Computed values

We ran DFT-r2SCAN on NiRhSn4 (I4/mcm, #140) and found that its formation energy per atom is -0.17 eV atom⁻¹. When Mg3Ga12Al (P4/mmm) is calculated with DFT-r2SCAN, the abs. cross section per particle volume (small sphere in water, 400–700 nm) is 2.9 μm²/μm³ and the abs. cross section per particle volume (small sphere in water, 700–1350 nm) is 0.69 μm²/μm³. When Mn5Ti(PO4)6 (P1) is calculated with r2SCAN+U, the density of states effective mass for electrons is 1.4 m_0, the effective conduction band density of states (300 K) is 4.3e+19 per cm³, the ΔE to next CB (same spin) is 0.21 eV, the opposite-spin CB edge relative to the overall CB minimum is 0.78 eV, the hole eff. mass is 3.2 m_0 and the hole density-of-states effective mass is 2.3 m_0. We ran r2SCAN+U on CaCr2HK3O8 (C2/m, #12) and found that its net spin moment is 0.00 μB/atom. We ran r2SCAN+rVV10 on the 237Np Mössbauer spectrum of NpRbSe2 (R-3m, #166) and found that its neptunium isomer shift referenced to NpAl2 is 24 mm/s. When CoLa8Ni2Rh (P2/m, #10) is calculated with DFT-r2SCAN, the Fermi-level density of states is 0.78 per eV per atom. We ran r2SCAN+U on MnO6Sr2W (C2/m, #12) and found that its ratio of bulk modulus to shear modulus is 2.61, its longitudinal wave velocity is 5.68 km/s, its vt is 2.86 km/s, its Debye velocity is 3.21 km/s, its Debye temperature (ΘD) is 407 K and its minimum phonon thermal conductivity is 1.1 W m-1 K-1. When KSeSiTe2Tl (C2/m, #12) is calculated with r2SCAN+rVV10, the formation energy per atom is -0.60 eV atom⁻¹.